chalcopyrite CuInS2 (-0.75% [110] uniaxial strain) was studied in GGA-PBEsol, where its cell length a equals 5.467 Å, its c-axis lattice parameter equals 11.12 Å, its volumetric mass density equals 4.848 g cm⁻³, its average nearest-neighbor distance equals 2.335 Å, its shortest In nearest-neighbour distance equals 2.482 Å and its longest In bond length in the first coordination shell equals 2.484 Å. In the lab, unstrained CuInS2 (chalcopyrite, I-42d) shows a = 5.523 Å and a density of 4.75 g/cm³.

Within PET-OMat-S (machine-learned potential), TiWO5 in Pmn21, no. 31 (under biaxial strain of -0.75% in the (100) plane) is found to have a ΔE vs. the undeformed cell of 1.541 meV per atom and an average in-plane stress (tensile positive) of -2.541 GPa.

Within r²SCAN, fluorite HfO2 is found to have a computed band gap Eg of 4.36 eV. Experiment gives HfO2 (amorphous) a band gap of 5.7 eV (electron energy loss spectroscopy).

Within MACE-MPA-0 (machine-learned potential), Sr2LaNbO6 in Amm2, no. 38 (remark: without LO-TO splitting) is found to have an ω_max(Γ) of 797 cm-1.

CdHg5Te6 in P31m, no. 157 was studied in GGA-PBEsol, where its bulk elastic modulus equals 41 GPa.

Zr6MnTe2 in P-62m, no. 189 was studied in DFT-LDA, where its formation energy per atom equals -0.57 eV atom⁻¹.

Within GGA-PBE, ordered In0.5Al0.5N in P3m1, no. 156 (+1.2% shear deformation between [1-100] and [0001]) is found to have a mh* (harmonic average over directions) of 0.494 m₀, a ΔE vs. the undeformed cell of 0.356 meV per atom and a shear stress component of 0.716 GPa.

Within GGA-PBEsol, CoGe in Pm-3m, no. 221 is found to have a magnetization M of 0.37 μ_B/atom.